transition-state theory with Eckart tunneling on PW6B95-D3(BJ)//ωB97X-D3(BJ) (ωB97X-V for some structures) predicts that the gas-phase protolysis Ni(acac)2 + HI → Ni(acac)I + Hacac (Hacac: acetylacetone (enol), acac: acetylacetonate) (remark: the same calculation in ωB97M-V missed its lab check on rates; a ground state's spin is unsure; overstated, as the saddle lies below the reactants) has a common logarithm of the high-pressure limiting rate coefficient in cm³ molecule⁻¹ s⁻¹ at 100 °C of -12.4, a common logarithm of the high-pressure limiting rate coefficient in cm³ molecule⁻¹ s⁻¹ at 200 °C of -12.5, a common logarithm of the high-pressure limiting rate coefficient in cm³ molecule⁻¹ s⁻¹ at 300 °C of -12.6 and a common logarithm of the high-pressure limiting rate coefficient in cm³ molecule⁻¹ s⁻¹ at 400 °C of -12.7.

r²SCAN on r²SCAN+rVV10 geometries gives an O atom (in CHO2; bonded to C, and to 2 Hf of the surface) of reacted HCOOH (split into CHO2 (on Hf) and H (on N)) on aminated m-HfO2(001) (3.8 μ-NH2 nm⁻², 3.8 μ-OH nm⁻²) (areal coverage of 0.95 per square nanometer) (remark: the surface is metastable, as it has a lower form; other products may be lower) a net Bader charge of the oxygen atom in the ground state of -1.29 e, a Q_Bader of O (final state, incl. core-hole charge) of -0.75 e and a Bader electrons gained by the adsorbate upon core-hole creation (overestimates the charge transfer) of 0.23.

rev-vdW-DF2 predicts that the band of the antisymmetric Ti-Cl stretch of Cl bonded to Ti (mixed with the bend of OH bonded to Hf and Ti; skeletal bend at Ti bonded to three Cl and two O; the lower in wavenumber of 2 such; one mode per cell) at the reacting site after the step Hf-O-H* + TiCl4 → Hf-O-TiCl3* + HCl (earlier: HfCl4 binds at O-H and loses Cl as HCl, then H2O replaces the grafted group's Cl with OH, releasing HCl (three times)) on SiO2(101) (α-cristobalite, 4.9 single silanols/nm²) (cell area 1.6 nm²) (remark: the product may have lower forms) has an average length of the stretching bonds of 2.205 angstrom.

ωB97M-V//r²SCAN+rVV10 predicts that the reaction Zr* + F* + H2O(g) → Zr(OH)* + HF(g) at the added Zr atom (originally bonded to 6 F) on β-ZrF4(100) with one added ZrF4 unit (1.54 nm² surface cell) (remark: not checked against measurements) has a reaction energy for uptake of the ligand of 0.22 eV.